First-principles data

VMo (Pm-3m) by r²SCAN (remark: without LO-TO splitting) => highest optical phonon frequency at Γ 300 1/cm